According to ωB97M-V//ωB97X-D3(BJ), gaseous CoCp(CO)(py)⁺ (doublet, cation of: carbonyl(cyclopentadienyl)(pyridine)cobalt) has an E_elec(S = 3/2) − E_elec(S = 1/2) of 0.48 eV.

According to RPBE ΔSCF on r2SCAN+rVV10 geometries, a W atom (in F4W; bonded to 4 F, and to N and 2 Ti of the surface) of the adsorbed product of the step WF5* → WF4* + F* (earlier: WF6 dissociates at its bond to F) on pristine TiN (100) facet (surface coverage 0.86 nm⁻²) (remark: its lab check passed, but had no case like this; its calibration, in a metal, may not carry over; the product may have lower forms; less sure for a transition metal in a compound) has a W 4f7/2 BE (vs. E_F, one-point calibration to experiment) of 32.23 eV.

According to DFT (PBEsol), the band of the C-C stretch of CH3 bonded to C (mixed with the N-C stretch of CH3 bonded to N; the higher in wavenumber of 2 such; 2 modes per cell) at the reacting site after the step N-H* + Hf(NEtMe)4 → N-Hf(NEtMe)3* + HNEtMe on α-cristobalite SiO₂(101) with a surface NH₂ density of 4.9 nm⁻² (1.6 nm² surface cell) (remark: such values missed their lab check in r2SCAN+rVV10; one of several forms of this termination; the product may have lower forms) has an intensity-weighted mean harmonic frequency of 1005 cm⁻¹.

According to HSE06//r2SCAN+rVV10, β-Si3N4(0001) with 6.0 NH2 and 6.0 NH per nm², after adsorbing 1.3 HF per nm² (1.50 nm² cell) has a vacuum potential energy step change from the unmodified surface, relative to the deep-slab potential of 0.10 eV.

According to RPBE//r2SCAN+rVV10, the reaction NiI* + F* + HI(g) → NiI2* + HF(g) at a top Ni atom (originally bonded to 5 F) on NiF₂ surface with (110) orientation (1.20 nm² supercell) (remark: not checked against measurements) has a reaction energy of ligand uptake of 0.51 eV.

According to DD-r2SCAN, a zirconium-on-hafnium substitution paired with a zirconium-on-hafnium substitution in monoclinic HfO₂ [#14] (total magnetic moment 0 μB for q = 0 and 1 μB for q = -1) has a ΔQ (0/-1) of 2.07 amu^½ Å and a largest shift in atomic position between the relaxed 0 and -1 charge states of 0.18 Å.

According to harmonic transition-state theory on r2SCAN+rVV10//rev-vdW-DF2, the elementary step H₂O₂* → OOH* + H* on N(CH₃)₂-covered Mo(110) with 4.5 preadsorbed N(CH₃)₂ per nm² (supercell area of 1.12 nm²) (remark: the same calculation in rev-vdW-DF2 missed its lab check on clean surfaces' barriers; the path may rise further; only an estimate, as no saddle converged; further bonds break past the saddle) has a log10 of the forward rate constant in s⁻¹ at 200 °C of 11.1, a log10 of the forward rate constant in s⁻¹ at 300 °C of 11.3, a log10 of the forward rate constant in s⁻¹ at 400 °C of 11.4, a 300 °C reverse rate constant per site at unit coverages, log10(k/s⁻¹) of 8.2 and a base-10 logarithm of the reaction probability per incident gas molecule at 300 °C, if not blocked by the layer of -0.7.

According to HSE06+D3(BJ)//r2SCAN+rVV10, a single Mo adatom on monolayer 1T-HfSe2 (remark: the same calculation in r2SCAN+rVV10 missed its lab check on metal adatoms) has an atomic adsorption energy with respect to the isolated atom (negative means binding) of -3.014 eV.